DFT results

| Compound | Space group | Case | Functional | Remark | Result |
|---|---|---|---|---|---|
| rock-salt titanium carbide | - | S at the C position (SC), 1 in every 27 substituted | DFT-r2SCAN | - | cell parameter a 4.353 Å; average distance from the impurity site to the 6 nearest atoms 2.318 Å; atomic volume change ΔΩ/Ω_0 1.727 % |
| barium zirconium titanium oxide (Ba3Zr2TiO9) | P-3m1, #164 | neutral Ba interstitial (Ba(i)), vs. pure elements, 30 atoms/cell | r2SCAN+D3(BJ) | - | defect formation energy 8.19 eV |
| TaVMo intermetallic | P4/nmm, #129 | - | MACE-MPA-0 (machine-learned potential) | - | K_0 236 GPa |
| MgZn3S2Se2 | P3m1, #156 | Al at the Zn position (AlZn) (site 4 of 6), 1 in every 18 substituted | AM05 | - | calculated widest band gap in the vicinity of the Fermi level 1.164 eV; calculated E_LUMO − E_HOMO 0.000 eV |
| Al2BAs3 | I-4m2, #119 | (100) face, film 3.8 angstroms in thickness | N12-SX | - | calculated E_gap 1.87 eV |
| SrMgPdZn intermetallic | R3m, #160 | neutral Mg vacancy defect (VMg), supercell size: 32 atoms | DFT-r2SCAN | - | mean density of states in a window of roughly ±0.4 eV centred on E_F 0.440 states/eV per atom |
| TaNb14Rh | P4/mmm | neutral Nb vacancy (site 4 of 5), 32-atom cell | r2SCAN+SOC | - | mean density of states in a window of roughly ±0.4 eV centred on E_F 1.007 states/eV per atom |
| iron cobalt antimonide (FeCoSb4) | P2/m, #10 | (110) face, film 8.4 angstroms in thickness | HSEsol | - | magnetic moment per atom 0.50 μ_B/atom |
| samarium oxybromide | P4/nmm, #129 | - | DFT-r2SCAN | - | maximum site-projected spin moment 4.932 μ_B |
| CoAuAgSn2 intermetallic | P3m1, #156 | neutral Au vacancy defect (VAu), supercell size: 30 atoms | PBEsol+DMFT | - | largest local d moment surviving at long times in the paramagnet 0.276 μ_B; maximum short-time (τ = 0) d-shell moment 1.415 μ_B |
| tantalum niobium carbide (TaNb5C6) | P-3m1, #164 | S at the C position (SC) (site 3 of 3), 1 in every 24 substituted | DFT-HSE06 | doubtful: it includes the strain energy of another functional's geometry | substitution energy 0.49 eV |
| Zr2VAl3 intermetallic | R-3m, #166 | - | DFT (LDA) | - | mean density of states in a window of roughly ±0.4 eV centred on E_F 0.893 states/eV per atom |